## Ba5ZnIn2 (space group Pbam)
r²SCAN results
volume per atom: 41.7 Å^3/atom

## Rh9MoSc2 (space group P4/mmm)
r²SCAN results
volume per atom: 14.5 Å^3/atom

## HfSc2Ba3O9 (space group P-3m1)
r²SCAN results
volume per atom: 14.6 Å^3/atom

## Y6P5 (space group C2/m)
r²SCAN results
volume per atom: 24.5 Å^3/atom